Computed values

LAK on r2SCAN geometries gives an O atom (bonded to 1 In, 2 Ga and 1 Zn; 2.87 Å from the defect) at an O vacancy holding one H (charge +1; as H on metal; the missing O was bonded to 1 In and 2 Zn; nearest metals Zn at 1.8 Å, In at 2.2 Å, Zn at 2.9 Å, Ga at 3.1 Å and Ga at 3.2 Å) in low-density a-InGaZnO4 (ρ = 5.24 g/cm³) (remark: such values missed their lab check; a learned potential made the glass) a ¹⁷O quadrupolar coupling constant C_Q of -2.56 MHz.

ωB97M-V//r2SCAN+rVV10 with a CCSD(T) cluster correction predicts that the reaction O-Ru(C5H5)* + N2H4 → O-Ru(NHNH2)* + CpH (co-reactant's ligand exchange; following O-H* + RuCp2 → O-Ru(C5H5)* + CpH; the grafted Ru is bonded to one O and one OH of the surface) on hydroxylated (101) surface of α-cristobalite SiO2, 4.9 OH nm⁻², all single silanols (1.63 nm² supercell) (remark: r2SCAN+rVV10 missed its lab check on barriers; a spin crossing wasn't calculated) has an Ea (relative to the adsorbed state) of 1.54 eV and a reverse activation energy from an intermediate of 0.59 eV.